Computed values

According to HSE, Ba3NiRu2Ir3Sb5As (space group #1) (remark: doubtful: it includes the strain energy of another functional's geometry) has an enthalpy of mixing ΔH_mix from the F222 end members Ba3NiRu2Ir3As6 and Ba3NiRu2Ir3Sb6 of 4.825 meV per atom.